| Crystal | Case | Theory | Remark | Electron binding energy of occupied level 26, numbered downward from the highest with degenerate levels taken together [eV] | Electron binding energy of occupied level 27, numbered downward from the highest with degenerate levels taken together [eV] | Electron binding energy of occupied level 28, numbered downward from the highest with degenerate levels taken together [eV] |
|---|---|---|---|---|---|---|
| gaseous BCl2(iPr-amd) | name: dichloro(N,N'-diisopropylacetamidinato)borane | G0W0@ωB97X-D3(BJ)//ωB97X-D3(BJ) | not checked against measurements | 25.6 | 27.5 | 30.8 |